Calculated properties

Formula	Space group	System	Theory	Remark	Result
Mo	Im-3m	Ag on Mo's site at the 1/2⟨111⟩ 71° mixed dislocation, Burgers vector 1/2⟨111⟩, line along ⟨111⟩, glide plane (110), one defect per 8.1 Å of line	r2SCAN on PBEsol geometries	this method missed its lab check in other metals	defect–dislocation binding energy, positive for attraction 0.95 eV
TS of the silylation WBr5(g) + Si2H6(g) → W(SiH3)Br4(g) + SiH3Br(g)	-	doublet path	ωB97X-D3(BJ)	-	Si···Br separation in the nascent bond 2.69 angstrom; Si–Br Mayer bond order (forming bond) 0.36
rhombohedral BaTiO3	R3m	interstitial Cl	r2SCAN meta-GGA	a lower state may be missing; the spin is unsure; this charge state isn't settled	μ_Cl in the PAW sphere at defect charge state q = +4 0.11 Bohr magnetons
a free-standing (101) film of 6 cation layers cut from rutile (P42/mnm) TiO2	-	at +2% biaxial strain, bare	r2SCAN+rVV10	not checked against measurements; the k-mesh can miss a band edge	E_vac − E_VBM averaged over both surfaces 6.91 eV; E_vac − E_CBM averaged over both faces 4.49 eV; computed band gap Eg (counting any surface states) 2.42 eV
a free-standing (101) film of 8 cation layers cut from polar orthorhombic (Pca21) HfO2	-	polar axis c, with 1 H2O taken up on each face per 36 Å² cell	r2SCAN on r2SCAN+rVV10 geometries	not checked against measurements; it may have no barrier to the lower form; sensitive to the arrangement of H; only metastable	vacuum level offset ΔE_vac (positive polar face minus negative polar face) -2.27 eV
aqueous half-reaction [VOCl2(OH)(H2O)2] + H⁺ + e⁻ ⇌ [VOCl2(H2O)3]	-	-	PBE0-D3(BJ)/SMD//B3LYP-D4 with no outer waters	the same calculation in ωB97M-V/SMD missed its lab check; the method's mean absolute error on like measurements is 0.38 V	standard reduction potential vs. SHE 1.30 V
H2O2 + GeH(OH)(GeH3)2 reaction yielding H2O + Ge(OH)2(GeH3)2 in water	-	undissociated molecules at 1 mol/L in pure water, no explicit solvent	ωB97M-V/C-PCM//B3LYP-D4	checked against only a few measurements	change in Gibbs energy on reaction at 25 °C -368.3 kJ/mol
reaction Mo(N(CH3)2)* → Mo(CH3NCH2)* + H* on Si-terminated tetragonal MoSi2(112)	-	-	rev-vdW-DF2	this method missed its lab check; the barrier may be too low, as DFT didn't follow the whole path	activation barrier relative to the adsorbed reactant 0.53 eV
Li2PtIn	F-43m	-	DFT (PBEsol)	not checked against measurements	dimensionless electron–phonon coupling λel-ph 0.391; transport EPC constant λtr 0.393; ω_log 9.94 meV
β-ZrF4(100) surface	-	reaction Zr(CH3CN)* + 4 F* → Zr vacancy + ZrF4(CH3CN)(g) at a top Zr atom (originally bonded to 6 F), 1.54 nm² cell	RPBE//r2SCAN+rVV10	not checked against measurements	desorption energy (E_des) of the etch product 0.74 eV
wurtzite ZnO	P63mc	Al on Zn's site next to a vacancy of Zn, charge 0, spin 1/2, about C1 symmetry	DD-PBE0 on HSE06 geometries	-	integrated spin density summed over all Al sites 0.00 electrons; integrated spin density summed over all O sites 0.98 electrons; integrated spin density summed over all Zn sites 0.02 electrons
InP	P6_3mc	IDB* inversion domain boundary on (10-10), repeated every 29 Å	HSE06 on r2SCAN geometries	not checked against measurements; a shift away from the gap comes only from the repetition	computed bandgap narrowing -0.033 eV; VBM shift relative to the perfect crystal -0.010 eV; conduction-band-edge shift with respect to the defect-free crystal, ΔE_CBM 0.023 eV
aqueous half-reaction [Pt(OH)4(H2O)2] + 2 e⁻ ⇌ [Pt(OH)4]²⁻ + 2 H2O	-	-	ωB97M-V/SMD//B3LYP-D4 with 12 explicit outer waters plus a DLPNO-CCSD(T) correction found without them	the method's mean absolute error on like measurements is 0.09 V	standard reduction potential vs. SHE 0.35 V
the gas-phase reaction Se(tBu)Cl → SeCl + tBu	-	-	a collision-limit estimate on PBE0-D3(BJ)	not checked against measurements	log10 of the upper limit to the high-pressure-limit rate constant (s⁻¹) at 200 °C -7.0; log10 of the upper limit to the high-pressure-limit rate constant (s⁻¹) at 300 °C -2.5; log10 of the upper limit to the high-pressure-limit rate constant (s⁻¹) at 400 °C 0.7
HfF4 bulk phase	C2/c	etch reaction HfF4(s) + 3 CF3COOH(g) → HfF(CF3COO)3(g) + 3 HF(g)	RPBE//r2SCAN+rVV10	only r2SCAN+rVV10 has a lab check's verdict	overall reaction energy per atom removed 1.72 eV
β-N4Si3	-	platinum in an interstitial position, charge +1, spin 1/2, about Ci symmetry, nucleus: Si with 4 N at 1.73 to 1.78 Å, 3.45 Å from the atom with the most spin, mean of 4 alike	PBEsol on HSE06 geometries	-	local spin population from Voronoi analysis 0.004 electrons
otherwise bare Si0.5Ge0.5(001)-2×1 surface, biaxially strained by −2.0% to match the in-plane lattice of Si	-	reaction BCl2* → BCl* + Cl* (decomposition of an adsorbed fragment; the group's Cl moves to a surface Si atom that is two bonds from its site, and its B atom bonds to a surface Ge atom that is two bonds from its site) at the two atoms of one dimer (Si-BCl2 and Si-Cl), 2.36 nm² cell	r2SCAN+rVV10	a state with two lone dangling bonds may have a lower, spin-polarized form; one random arrangement of the alloy	formed Cl-Si bond length in the final state (FS) 2.09 angstrom; formed B-Ge bond length in the final state (FS) 2.14 angstrom
the gas-phase reaction BiMe3 + HF → BiMe2F + CH4	-	-	ωB97M-V//PBE0-D3(BJ)	not checked against measurements; the barrier from the reactants' complex may be much higher	one-step activation enthalpy at 298 K relative to the separated reactants 95.3 kJ/mol; activation Gibbs energy ΔG‡ at 298 K and 1 bar for a single step, with separated reactants as the zero of energy 135 kJ/mol; activation Gibbs energy ΔG‡ at 500 K and 1 bar for a single step, with separated reactants as the zero of energy 162 kJ/mol; activation Gibbs energy ΔG‡ at 700 K and 1 bar for a single step, with separated reactants as the zero of energy 188 kJ/mol
reaction Ru(PhEt)(chd)* → Ru(chd)* + PhEt* on Ru(10-15)	-	PhEt: ethylbenzene, chd: 1,3-cyclohexadiene	rev-vdW-DF2	this method missed its lab check; a bond is so stretched that an adsorbate may be little more than its pieces; the barrier may be too low, as DFT didn't follow the whole path	activation barrier relative to the adsorbed reactant 0.14 eV
GaP	-	vacant phosphorus site, charge -2, spin 1/2, about C2 symmetry, nucleus: Ga with 3 P at 2.39 to 2.58 Å and 1 Ga at 2.73 Å, 3.25 Å from the atom with the most spin, mean of 2 alike	HSE06 hybrid DFT	this charge is never the stable one	local spin population from Voronoi analysis 0.070 electrons; site-projected net spin of s character (PAW sphere) 0.022 electrons; site-projected net spin of p character (PAW sphere) 0.015 electrons; integrated d spin density inside the atomic PAW sphere 0.008 electrons
V_O in a-In-Zn-O (In:Zn = 1:5)	-	150-atom sample no. 6	HSE06 + transition-state theory with r2SCAN prefactors	a learned potential made the glass; not checked against measurements	activation energy for defect diffusion (charge +2, 100–400 °C) 1.02 eV; lg(D0 / cm² s⁻¹), charge state +2, Arrhenius fit over 100–400 °C -2.4
EtOH adsorbed on fluorinated monoclinic ZrO2(-111), with 18.0 F per nm²	-	coverage 0.75 per nm², intact	r2SCAN+rVV10	the surface is metastable, as it has a lower form; a bond of the surface opens	adsorption-induced deformation energy of the surface 0.61 eV; E(adsorbate in adsorbed geometry) − E(relaxed free adsorbate) 0.07 eV; interaction energy of adsorbate and substrate frozen in their adsorbed geometries -2.07 eV; nonlocal dispersion component of E_ads -0.29 eV
amorphous In-Ga-Zn-O (In:Ga:Zn = 1:3:6)	-	O atom (neighbours Zn at 1.85 Å (which has 3 O), Zn at 1.90 Å (4 O), Zn at 1.94 Å (4 O); 2.81 Å from the defect) at an O vacancy (charge 0; the missing O was bonded to 1 In, 1 Ga and 1 Zn; nearest metals Ga at 1.7 Å, In at 1.8 Å, Zn at 2.5 Å, Zn at 3.3 Å and Zn at 3.5 Å), 1 eV broadening, energy scale calibrated to ZnO's measured peak	r2SCAN with a full core hole	not checked against measurements; a learned potential made the glass	peak absorption cross section at the oxygen K edge (1st peak out of 3) 0.88 Mb; maximum cross-section σ_max of O K-edge absorption peak 2 of 3 0.47 Mb; O K-edge XANES peak cross-section (peak 3 of 3) 0.40 Mb
Hf	P6_3/mmc	glide on (10-10) with slip vector 1/3[-12-10], under 2% compressive biaxial strain in the plane	PBEsol on r2SCAN geometries	not checked against measurements	unstable stacking fault energy γ_usf with relaxation only normal to the slip plane 231 mJ/m²